Computed values

Within r2SCAN + transition-state theory with a kT/h prefactor, a vacant O site near the interface of orthorhombic-phase Hf0.5Zr0.5O2(100) on amorphous Al2O3 (0.0 Å into the amorphous Al2O3 from interface 1, total charge 0, reaction: among the atoms of the O vacancy + H2, a step that breaks Al-H and Al-H and forms Zr-H and Hf-H) (remark: one path at one site in one model; a more direct path may be much lower; a higher saddle may be missing; more than one step, with one saddle converged; the products have a lower arrangement; not checked against measurements) is found to have a log10 of the backward rate constant in s⁻¹, including ZPE correction, at 125 °C of 1.5 and a log10 of the backward rate constant in s⁻¹, including ZPE correction, at 400 °C of 6.4.

the reaction SiH3CH3* → SiH2CH3* + H* on Si-terminated tetragonal MoSi2(112) precovered with 14.5 F per nm² (1.24 nm² cell) was studied in optB88-vdW//rev-vdW-DF2 (remark: the same calculation in rev-vdW-DF2 missed its lab check on clean surfaces' barriers; the layer has a lower arrangement that the search missed; the surface itself rearranges; the layer rearranges into a higher form than its reference, and a lower one may exist; may include a further rebuilding of the surface), where its transition-state level on the energy profile, with the gas-phase reactant as zero equals 0.48 eV.

orthorhombic zirconium silicide ZrSi in Cmcm, No. 63 (0.2 at.% excess Si) was studied in PBEsol + transition-state theory with r2SCAN vibrations (remark: the same calculation in r2SCAN missed its lab check on diffusion in compounds; a lower path may exist), where its diffusion activation energy Q of Si in the c direction at 300 °C (net atomic transport, not tracer) equals 3.49 eV, its log10 D_Si (cm²/s) at 100 °C, ∥ c, net transport, not tracer equals -53.2, its log10 D_Si (cm²/s) at 300 °C, ∥ c, net transport, not tracer equals -36.8 and its log10 D_Si (cm²/s) at 400 °C, ∥ c, net transport, not tracer equals -32.2.

O at the Σ75 (3 -4 0)/(2 -11 10) 52.2° asymmetric GB in CsCl-type NiAl (lowest arrangement found, 4.88 solute atoms per nm²) was studied in LAK + Landauer transport (remark: the same calculation in r2SCAN missed its lab check on pure metals' clean boundaries; the solute changed the boundary's structure; a lower structure may exist; may not be converged), where its excess specific resistance relative to the clean boundary equals 0.597 fΩ m², its RA equals 1.38 fΩ m², its mean electron reflection probability for incidence from the (3 -4 0) grain equals 58.4 %, its mean electron reflection probability for incidence from the (2 -11 10) grain equals 58.8 % and its Landauer conductance per unit area equals 0.4262 ×10¹⁵ S/m².

Within rev-vdW-DF2//r2SCAN+rVV10, the reaction [CH2O3S]H* + RuO4 → [CH2O3S]ORuO2(OH)* at a full inhibitor layer of methanesulfonic acid (bound by MeSO3H + OH* → CH3SO3* + H2O; 3.4 per nm²), less one molecule per cell, on amorphous SiO2 with 4.1 OH per nm² (1.45 nm² cell) (remark: not checked against measurements; one patch of a glass that a learned potential made; the slab has a lower form) is found to have an energy of the adsorbed products relative to the separated reactants of -0.51 eV.

tetragonal (P42/nmc) ZrO2 co-doped with La on 3.12% and Ga on 3.12% of the cation sites, with compensating vacancies on 1.56% of the O sites (stress-free, one quasi-random Zr30LaGaO63 cell) was studied in r2SCAN+rVV10 (remark: not checked against measurements), where its bulk modulus K (VRH) equals 181 GPa and its isotropic aggregate shear modulus, (G_V + G_R)/2 equals 70 GPa.

a single gas-phase pair of neutral Mg and As atoms (lowest electronic state found, classical scattering by the repulsive part of the potential, Mg striking As at rest, by laboratory energy) was studied in scalar-relativistic r2SCAN (remark: not checked against measurements), where its nuclear stopping cross section at 132 eV equals 150 eV Å², its nuclear stopping cross section at 397 eV equals 262 eV Å², its nuclear stopping cross section at 1324 eV equals 433 eV Å² and its nuclear stopping cross section at 3973 eV equals 593 eV Å².

Within DD-r2SCAN, a substitutional Y dopant in diamond cubic Si (net spin 1 μB at charge 0 and 0 μB at charge -1) (remark: such values missed their lab check) is found to have an energy released on relaxing charge state 0 from the equilibrium geometry of charge state -1 to its own of 0.12 eV, a S (q = 0, from the q = -1 geometry) of 16, an effective phonon frequency ħΩ for charge state 0 in the 0/-1 configuration coordinate diagram of 8 meV, an energy released on relaxing charge state -1 from the equilibrium geometry of charge state 0 to its own of 0.16 eV, a S (q = -1, from the q = 0 geometry) of 16 and an effective phonon frequency ħΩ for charge state -1 in the 0/-1 configuration coordinate diagram of 10 meV.

Within LDA, Si-substituted Hf0.5Zr0.5O2 (monoclinic, P21/c) with a Si cation fraction of 6.25% (clamped to the polar phase's (111) plane at -1% biaxial strain, in its own lowest orientation, one quasi-random Hf15Zr15Si2O64 cell) (remark: not checked against measurements; the monoclinic phase is strongly distorted) is found to have a mean static relative permittivity at constant strain of 22.9, a low-frequency clamped dielectric constant normal to the film, long axis at about 55° and twofold axis at about 55° to the normal, normal within its acute angle of 20.6, an average high-frequency dielectric constant ε_∞ of 5.05, a smallest principal component of the clamped static dielectric tensor of 16.4, an intermediate principal value of the clamped static dielectric tensor of 22.3 and a highest principal static k value at fixed strain of 30.0.

Within ωB97M-V without VV10//ωB97X-D3(BJ), gaseous GeOF (name: fluorooxogermanium) (remark: not checked against measurements) is found to have a mean static electronic polarizability volume α′ of 5.68 Å^3.

the aqueous cleavage of the Si-C bond of Si(OH)2F-CH3 (a cluster model of a low-k organosilicate) by OH⁻ (3 further explicit waters, etchant at 1 mol/L, associative path) was studied in ωB97M-V/C-PCM//B3LYP-D4 (remark: this method missed its lab check), where its ΔG_RC relative to isolated reactants (T = 25 °C) equals -18.8 kJ mol⁻¹, its first transition-state free energy with respect to infinitely separated reactants (silicon–oxygen bond formation and hydrogen transfer, 25 °C) equals 29.4 kJ mol⁻¹, its ΔG_IM relative to the sum of the isolated reactants (adduct intermediate, T = 25 °C) equals -4.2 kJ mol⁻¹, its ΔG(TS2) vs. separated reactants (Si–C scission, 2 H transfers, 25 °C) equals 113.8 kJ mol⁻¹ and its ΔG of the product complex vs. separated reactants (25 °C) equals -108.1 kJ mol⁻¹.

*CF3C(O)O → *CF3CO + *O over Ru(0001) was studied in rev-vdW-DF2 (remark: not checked against measurements), where its reaction energy E_rxn, non-interacting separate adsorbates equals -0.43 eV.

A Ni dopant on a Ge site in rutile GeO2 in P42/mnm, No. 136 (in its lowest form at each charge) was studied in HSE06 (remark: not checked against measurements), where its relaxation volume in charge state 0 equals -2.2 Å^3, its slope of the defect formation energy versus biaxial strain in the (001) plane (tensile positive) for charge state 0 equals 49 meV/% and its strain coefficient of the formation energy for uniaxial stress along [100], tension positive, charge state q = 0 equals 14 meV/%.

Within harmonic transition-state theory on optB88-vdW//rev-vdW-DF2, the loss of one F atom from adsorbed SiF2I2 to the Co/Si-terminated CoSi(100) surface, leaving SiFI2* and F* (remark: the same calculation in rev-vdW-DF2 missed its lab check on barriers; only an estimate, as no saddle converged) is found to have a log10 of the forward rate constant in s⁻¹ at 200 °C of 7.2, a log10 of the forward rate constant in s⁻¹ at 300 °C of 8.2, a log10 of the forward rate constant in s⁻¹ at 400 °C of 8.9, a log10 of the reverse rate constant in s⁻¹ at 300 °C, per site at unit coverages of -1.4 and a log10 of the reactive uptake coefficient per gas-surface collision at T = 300 °C of 0.0.

The reaction Cr(acac)3* + 3 H* (on O) → Cr vacancy holding 3 H + Cr(acac)3(g) at a top Cr atom (originally bonded to 5 O) on pristine Cr2O3(01-12) surface (1.32 nm² cell) was studied in RPBE//r2SCAN+rVV10 (remark: not checked against measurements; a state may be metastable; crowded by its periodic images), where its energy required for desorption of the etch product equals -1.20 eV.

a free-standing α-Ga2O3(0001) slab (corundum, R-3c) with 6 cation layers (indexed on a 5.0 × 5.0 × 13.4 Å cell, with 2 H2O taken up on each face per 22 Å² cell) was studied in r2SCAN on r2SCAN+rVV10 geometries (remark: the same calculation in r2SCAN+rVV10 missed its lab check), where its surface formation energy (mean of both faces, relative to the crystal and free H2O at 0 K) equals -0.40 J/m2 and its integral adsorption energy per H2O, starting from the uncovered film (negative for exothermic uptake) equals -1.119 eV.

An In atom (bonded to 4 O and 1 H; to 5 O without the defect; 1.89 Å from the defect) at an O vacancy holding one H (charge +1; as H on metal; the missing O was bonded to 2 In and 2 Zn; nearest metals In at 2.1 Å, Zn at 2.2 Å, Zn at 2.6 Å, In at 2.6 Å and Zn at 3.3 Å) in amorphous In-Zn-O with In:Zn = 2:1 was studied in LAK on r2SCAN geometries (remark: such values missed their lab check, which had only other elements; a learned potential made the glass), where its ¹¹⁵In quadrupolar coupling constant C_Q equals 263 MHz.

Interstitial H (charge 0; as H on metal; nearest metals Zn at 1.6 Å, Ga at 2.6 Å, Zn at 3.2 Å, Ga at 3.4 Å and In at 3.4 Å) in amorphous indium gallium zinc oxide with an atomic ratio of In:Ga:Zn = 1:2:1 was studied in HSE06 on r2SCAN geometries (remark: not checked against measurements; a learned potential made the glass; the structure isn't a minimum in HSE06; this form is never the stable one in HSE06), where its standard deviation of the full EPR spectrum due to In, Ga and H hyperfine splittings equals 15.3 mT, its rms EPR linewidth ΔB_rms (whole pattern, In, Ga and H hyperfine structure, top-contributing nucleus left out) equals 2.1 mT and its spin PR (fraction of the ~170-atom supercell) equals 0.025.

Within scalar-relativistic MP2, an isolated pair of neutral Kr and Rb atoms (lowest electronic state found, head-on collision, by centre-of-mass energy) (remark: not checked against measurements) is found to have a r_min(E = 1 eV) of 2.646 Å, a r_min(E = 3 eV) of 2.313 Å, a r_min(E = 10 eV) of 1.936 Å, a r_min(E = 30 eV) of 1.577 Å, a r_min(E = 100 eV) of 1.188 Å and a r_min(E = 300 eV) of 0.886 Å.

fcc Cu Σ5 (310)[001] symmetric tilt grain boundary with Ni segregant (substituting for Cu, 2.47 solute atoms per nm²) was studied in LAK + Landauer transport (remark: the same calculation in r2SCAN missed its lab check on pure metals' clean boundaries; the solute hardly binds there; the solute's site lies off the boundary plane), where its excess specific resistance relative to the clean boundary equals 0.042 fΩ m², its RA equals 0.199 fΩ m², its mean probability of electron backscattering at the interface equals 18.5 % and its Landauer conductance per unit area equals 0.9303 ×10¹⁵ S/m².

the gas-phase dissociative electron attachment e⁻ + MoOCl(NH2) → MoO(NH2)⁻ + Cl was studied in r2SCAN-D4//ωB97X-D3(BJ) (remark: not checked against measurements; a ground state's spin is unsure), where its E_th (thermochemical, 0 K) equals 3.80 eV.

NO adsorbed on bare AlN(10-10) (coverage 1.08 per nm², intact) was studied in r2SCAN+rVV10, where its q_ads (Bader, net) equals -0.87 e, its VL shift upon adsorption equals 0.82 eV and its size of the Hirshfeld-partitioned spin moment on the adsorbed species equals 0.83 Bohr magnetons.

An In atom (bonded to 5 O; 3.63 Å from the defect) at interstitial H (charge -1; as H on metal; nearest metals Ga at 1.6 Å, In at 2.5 Å, In at 2.8 Å, In at 3.1 Å and Ga at 3.2 Å) in am-InGaZnO4 was studied in r²SCAN (remark: such values missed their lab check, which had only other elements; a learned potential made the glass; usually not the lowest form at this charge), where its ¹¹⁵In quadrupolar coupling constant C_Q equals -100 MHz and its electric-field-gradient (EFG) asymmetry η equals 0.81.

Within CCSD(T)//PBE0-D3(BJ), the gas-phase reaction ZnCl(NH2) → ZnCl + NH2 (remark: not checked against measurements) is found to have a bond dissociation enthalpy, ΔH_298 of 354.9 kJ mol⁻¹.